Calculated properties

| crystal | symmetry | functional | remark | result |
|---|---|---|---|---|
| Ca₂GeSi | Amm2, #38 | DFT (PBEsol) | without LO-TO splitting | highest-frequency Γ mode without LO–TO splitting 307 cm⁻¹ |
| MgAg₂TiS₄ | I4̄, #82 | MACE-MPA-0 (machine-learned potential) | - | formation energy per atom -0.84 eV atom⁻¹ |
| PtPd2Al | P4/mmm | rev-vdW-DF2 | without LO-TO splitting | highest-frequency Γ mode without LO–TO splitting 235 cm⁻¹ |
| Cs2KRbPt2C4 | Cm | DFT (PBEsol) | without LO-TO splitting | highest-frequency Γ mode without LO–TO splitting 1809 cm⁻¹ |